Simulation summary

Within r2SCAN+rVV10, ZrO2 (polar orthorhombic Pca2₁) doped with Y on 12.5% of the cation sublattice and charge-balanced by vacancies on 3.12% of O sites ((111) film at +2% biaxial strain, one quasi-random Zr28Y4O62 cell, single domain, axis 1 the long one and 3 along the polarization as counted from fluorite) (remark: the polar phase is strongly distorted; a more distorted form of the stress-free polar phase is lower; functionals disagree widely) is found to have a clamped-ion piezoelectric constant e33 of 0.50 C/m² and an internal-strain part of the piezoelectric constant e33 of -0.57 C/m².
The reaction SiHCl3(g) → SiCl3* + H* (dissociative adsorption) at two bonded surface atoms (bare Ge and bare Ge) on otherwise H-covered Ge(110) (1.36 nm² cell) was studied in HSE06-D3(BJ)//r2SCAN+rVV10 with a ωB97M-V cluster correction (remark: not checked against measurements), where its adsorption energy before reaction (negative if bound) equals -0.51 eV and its reaction energy (from the separated reactants to the product) equals -1.73 eV.
The F-vacancy pair (F_O–v_Si) in quartz (silicon dioxide) (P3221, No. 154) (charge -1, atom: Si with 5 O at 1.67 to 1.83 Å and 1 Si at 2.50 Å, 1.8 Å from the defect) was studied in PBEsol ΔSCF on r2SCAN geometries (remark: such values missed their lab check; the frozen core may make Si's shifts 10 to 20% too large), where its core-level Si 2p binding-energy shift (relative to the perfect crystal) equals -1.36 eV.
Within rev-vdW-DF2, SiCl3N(C(CH3)(NCH3))(CH3) adsorbed on a silicon-terminated NiSi2(111) slab (remark: a lower, chelated state may have been missed) is found to have a zero-point energy change on adsorption of 0.04 eV, a net Bader charge on the adsorbate of -0.14 e, a work function change on adsorption (one adsorbate per 1.54 nm²) of -1.03 eV and a highest harmonic wavenumber of the adsorbate of 3058 cm-1.
Within RPBE, a single Co adatom at an A step (with a square microfacet) of Co(0001) is found to have a distance to the nearest Co atom (at the step's foot) of 2.33 Å, a Bader charge (at the step's foot) of 0.03 e and a magnitude of its Hirshfeld spin moment (at the step's foot) of 2.02 μB.
A surface Al atom (bonded to 6 Ru and 3 Al, and to C and Ru of the adsorbate; level with the adsorbate-free surface's top heavy atom) beside intact adsorbed tricarbonyl(1,3-cyclohexadiene)ruthenium on bare RuAl(110) (coverage 1.00 per nm²) was studied in PBEsol ΔSCF on r2SCAN+rVV10 geometries (remark: its lab check passed, but had no case like this; its calibration, in a metal, may not carry over), where its core-level Al 2p3/2 binding energy (from the Fermi level, calibrated to one measured line) equals 72.11 eV.
Within PBEsol at r2SCAN's lattice, the B-F pair (B_Mg–F_O) in periclase (magnesia) (charge +1, Cs symmetry, local vibrational mode: the highest of 3, mainly a stretch of O-B) (remark: its lab check passed, but had no case like this) is found to have a harmonic wavenumber of 816 cm-1.
Within r2SCAN+rVV10, an N atom (in C6H17N2OZr; bonded to 2 C and Zr, and to Zr of the surface) of the adsorbed product of the step O-Zr(NEtMe)3* + H2O → O-Zr(NEtMe)2(OH)* + HNEtMe (earlier: Zr(NEtMe)4 binds at O-H and loses NEtMe as HNEtMe) on hydroxylated monoclinic ZrO2(-111), with 4.5 bridging OH per nm² (coverage 0.75 per nm²) (remark: the product may have lower forms) is found to have a bond length N-C of 1.48 Å, a bond length N-Zr of 2.21 Å, a bond length N-Zr (to the surface) of 2.45 Å and a height above the adsorbate-free surface's top heavy atom of 1.2 Å.
Within RPBE ΔSCF on r2SCAN+rVV10 geometries, a C atom (in C4H12NSi; bonded to 2 H, N and C; one of 2 alike) of reacted SiH3(NEt2) (split into C4H12NSi (on Co and Si) and H (on Co and Si)) on bare CoSi2(111), ending in a Si-Co-Si trilayer (coverage 0.91 per nm²) (remark: its lab check passed, but had no case like this; other products may be lower) is found to have a core-level C 1s binding energy (from the Fermi level, calibrated to one measured line) of 285.62 eV.
the gas-phase dissociation Co(CO)2(NO)(CNMe) → Co(CO)2(NO) + CNMe (CNMe: methyl isocyanide) was studied in ωB97M-V//ωB97X-D3(BJ) (remark: not checked against measurements; spin-contaminated), where its bond dissociation energy at 0 K equals 1.39 eV.
An In atom (bonded to 5 O at 2.08 to 2.21 Å) in amorphous In-Ga mixed oxide with a molar In-to-Ga ratio of 1:1 (defect-free, quenched sample 4) was studied in HSE06 on r2SCAN geometries (remark: such values missed their lab check, which had only other elements; a learned potential made the glass), where its quadrupole coupling C_Q of ¹¹⁵In equals 175 MHz.
Cr interstitial migration in hexagonal gallium(III) nitride (path: the lowest for long-range travel within one plane, charge +3) was studied in HSE (remark: not checked against measurements), where its migration barrier equals 2.21 eV and its migration volume (positive if pressure raises the barrier) equals 6.1 Å³.